DFT results

Crystal; Method; Remark; ΔH_298K of reaction [kJ/mol]
gas-phase reaction Al(CH2CHCH2)I2 → Al(CH2CHCH2)I + I; r2SCAN-D4//PBE0-D3(BJ); not checked against measurements; 301.8
gas-phase reaction CH3CH(CH3)NCHCHNC(CH2)CH3 → CH3CHNCHCHNC(CH2)CH3 + CH3; r2SCAN+rVV10//PBE0-D3(BJ); -; 247.1